Calculated properties

When the nearest metal to an H on metal at an O vacancy holding one H (charge -1; with two electrons trapped on metals) in a-InGaZnO4 (cooling rate 270 K/ps) is calculated with r2SCAN ΔSCF (remark: not checked against measurements; a learned potential made the glass; most sites may ionize in a larger cell; most sites include a lasting rearrangement of the glass; most sites are probably less stable than at charge +1), the Zn 2p ΔBE spread (1σ over the 7 selected sites that are Zn) is 0.22 eV.
We ran LDA on r2SCAN+rVV10 geometries on a free-standing Hf0.5Zr0.5O2 slab (parent phase: monoclinic P21/c, orientation: (-111), cation layers: 6) (Hf and Zr in alternate planes, bare, doped with 1 Ti for Hf per 44 Å² cell, dopants in the outermost cation layer) (remark: the same calculation in r2SCAN+rVV10 missed its lab check) and found that its segregation energy relative to the slab center (negative = favorable) is -0.234 eV per Ti.